- rutile SnO2 (space group P42/mnm), Nb on Sn's site next to Zn on Sn's site, charge +1, spin 1, about C1 symmetry, nucleus: Sn with 6 O at 2.02 to 2.21 Å, 3.69 Å from the atom with the most spin: hybrid DFT (HSE06) (remark: the isotropic part lacks core polarization) ¹¹⁹Sn isotropic hyperfine parameter 59.3 MHz, anisotropic ¹¹⁹Sn hyperfine coupling constant b (A∥ = a + 2b) 3.08 MHz